Simulation summary

When Cu2ZnIrO6 (No. 1) is calculated with DFT-r2SCAN, the spin-wave velocity along the slowest direction is 21 km s⁻¹.
We ran r2SCAN+rVV10 on a hexagonal AuSn (10-11)/cubic GeTe (100) stack and found that its interface dipole potential is -0.07 eV.